{"formula": "Ge5SnSiC5", "sg": "Pm", "xc": "PET-OMat-S (machine-learned potential)", "remark": "doubtful: the cell and its end members may not have kept one structure", "formation energy referenced to the Pm phases of Ge5Si2C5 and Ge5Sn2C5 [meV per atom]": 89.24}